Rh2LaCa (space group Fm-3m) by DFT-r2SCAN -> nearest-neighbour Ca–Rh distance 3.02 Å, nearest-neighbour La–Rh distance 3.02 Å
WVAgO6 (space group P-31c) by DFT-r2SCAN -> nearest-neighbour V–O distance 1.88 Å, nearest-neighbour W–O distance 1.92 Å, nearest-neighbour Ag–O distance 2.38 Å
Mn7V(PO4)12 (space group P1) by r²SCAN+U -> nearest-neighbour P–O distance 1.51 Å, nearest-neighbour V–O distance 1.82 Å, nearest-neighbour Mn–O distance 1.84 Å
Na5AuSb2 (space group R-3m) by r²SCAN+rVV10 -> nearest-neighbour Au–Sb distance 2.62 Å, nearest-neighbour Na–Sb distance 3.07 Å, nearest-neighbour Na–Au distance 3.23 Å, distance between nearest sodium atoms 3.34 Å
InAuZr4C2 (space group P-6m2) by DFT-r2SCAN -> nearest-neighbour Zr–C distance 2.30 Å, nearest-neighbour Zr–Au distance 2.97 Å, nearest-neighbour Zr–In distance 3.17 Å
PbPd2Tb2 (space group P4/mbm) by DFT-r2SCAN -> distance between nearest palladium atoms 2.76 Å, nearest-neighbour Tb–Pd distance 2.89 Å, nearest-neighbour Pd–Pb distance 3.09 Å
Tl3ICl2 (space group Immm) by r²SCAN+rVV10 -> nearest-neighbour Tl–Cl distance 3.14 Å, nearest-neighbour Tl–I distance 3.32 Å
TiPaScO6 (space group P-31c) by DFT-r2SCAN -> nearest-neighbour Ti–O distance 1.97 Å, nearest-neighbour Sc–O distance 2.09 Å, nearest-neighbour Pa–O distance 2.20 Å
La2PtCuGe4 (space group Amm2) by DFT-r2SCAN -> nearest-neighbour Cu–Ge distance 2.39 Å, nearest-neighbour Pt–Ge distance 2.47 Å, nearest-neighbour La–Ge distance 3.21 Å
Ag3Na4KF12 (space group Im-3) by DFT-r2SCAN -> nearest-neighbour Ag–F distance 2.03 Å, nearest-neighbour Na–F distance 2.24 Å, nearest-neighbour K–F distance 2.98 Å
ZnCuPd2Sc4 (space group R-3m) by DFT-r2SCAN -> nearest-neighbour Sc–Cu distance 2.79 Å, nearest-neighbour Sc–Pd distance 2.81 Å, nearest-neighbour Sc–Zn distance 2.87 Å
Sm2(C4O4)3·4H2O (space group P2_1/c) by r²SCAN+rVV10 -> nearest-neighbour H–O distance 0.98 Å, nearest-neighbour C–O distance 1.24 Å, nearest-neighbour Sm–O distance 2.35 Å
PbTe2 (space group I4/mcm) by r²SCAN+rVV10 -> distance between nearest tellurium atoms 2.77 Å, nearest-neighbour Pb–Te distance 3.38 Å
Pd9YLa2 (space group P4/mmm) by DFT-r2SCAN -> distance between nearest palladium atoms 2.89 Å, nearest-neighbour Y–Pd distance 2.89 Å, nearest-neighbour La–Pd distance 2.95 Å
OsYH5 (space group Cmcm) by DFT-r2SCAN -> nearest-neighbour Os–H distance 1.69 Å, nearest-neighbour Y–H distance 2.27 Å
Sn3NiMg (space group C2/m) by DFT-r2SCAN -> nearest-neighbour Ni–Sn distance 2.57 Å, nearest-neighbour Mg–Ni distance 2.82 Å
Rh6Mg2C (space group Fm-3m) by DFT-r2SCAN -> nearest-neighbour Rh–C distance 2.02 Å, nearest-neighbour Mg–Rh distance 2.78 Å
Pt5Cu (space group Cmmm) by DFT-r2SCAN -> nearest-neighbour Pt–Cu distance 2.70 Å, distance between nearest platinum atoms 2.70 Å
Ho6Ni2Sn (space group Immm) by DFT-r2SCAN -> distance between nearest nickel atoms 2.51 Å, nearest-neighbour Ho–Ni distance 2.68 Å, nearest-neighbour Ho–Sn distance 3.04 Å
GaTl2K3Br6 (space group C2/m) by r²SCAN+rVV10 -> nearest-neighbour Ga–Br distance 3.19 Å, nearest-neighbour K–Br distance 3.22 Å, nearest-neighbour Tl–Br distance 3.28 Å
EuGdAuTe3 (space group P21/m) by r²SCAN+rVV10 -> nearest-neighbour Au–Te distance 2.78 Å, nearest-neighbour Gd–Te distance 3.05 Å, nearest-neighbour Eu–Te distance 3.25 Å
AlMnCr (space group I4mm) by DFT-r2SCAN -> nearest-neighbour Cr–Mn distance 2.58 Å, nearest-neighbour Mn–Al distance 2.65 Å
LaHTe (space group P-6m2) by DFT-r2SCAN -> nearest-neighbour La–H distance 2.45 Å, nearest-neighbour La–Te distance 3.31 Å
Ta2Ru5SnB2 (space group P4/mbm) by DFT-r2SCAN -> nearest-neighbour Ru–B distance 2.16 Å, nearest-neighbour Ru–Sn distance 2.65 Å, nearest-neighbour Ta–B distance 2.68 Å
PtU2Si3 (space group Pmm2) by DFT-r2SCAN -> distance between nearest silicon atoms 2.32 Å, nearest-neighbour Pt–Si distance 2.37 Å, nearest-neighbour U–Si distance 3.06 Å
Cu8HfMg3 (space group P3m1) by DFT-r2SCAN -> distance between nearest copper atoms 2.43 Å, nearest-neighbour Mg–Cu distance 2.82 Å, nearest-neighbour Hf–Cu distance 2.87 Å
PuPa2Sr3P6 (space group C2/m) by r²SCAN+rVV10 -> nearest-neighbour Pa–P distance 2.79 Å, nearest-neighbour Pu–P distance 2.89 Å, nearest-neighbour Sr–P distance 3.03 Å
Mg2Sr3 (space group P4/mbm) by DFT-r2SCAN -> distance between nearest magnesium atoms 3.18 Å, nearest-neighbour Sr–Mg distance 3.68 Å
Bi3Mg4 (space group I-43d) by r²SCAN+rVV10 -> nearest-neighbour Mg–Bi distance 3.09 Å
Nb5Mn3 (space group P4/mmm) by DFT-r2SCAN -> nearest-neighbour Nb–Mn distance 2.65 Å
ScCoRu2C (space group P4/mmm) by DFT-r2SCAN -> nearest-neighbour Co–C distance 1.90 Å, nearest-neighbour Ru–C distance 2.04 Å, nearest-neighbour Sc–Ru distance 2.79 Å
CuPbSF (space group P4/nmm) by DFT-r2SCAN -> nearest-neighbour Cu–S distance 2.41 Å, nearest-neighbour Pb–F distance 2.51 Å